Crystal  Case  Functional  Remark  ΔE_ads (negative means binding) [eV]
EtOH adsorbed on α-cristobalite SiO2(101) with 4.9 Si-CH3 per nm²  associative (non-dissociative) adsorption at 0.61 nm⁻²  rev-vdW-DF2//r2SCAN+rVV10  not checked against measurements  -0.38
CO adsorbed on Cl-terminated Si(100)-(2×1) with one Cl per dimer atom  associative (non-dissociative) adsorption at 0.85 nm⁻²  RPA+rSE@PBEsol//r2SCAN+rVV10  not checked against measurements  -0.10
SiH3(NMe2) adsorbed on bare monoclinic HfO2(001)  associative (non-dissociative) adsorption at 0.95 nm⁻²  rev-vdW-DF2//r2SCAN+rVV10  not checked against measurements; the surface is metastable, as it has a lower form; at best metastable, as a reacted form is lower in r2SCAN+rVV10; a bond of the surface opens  -1.67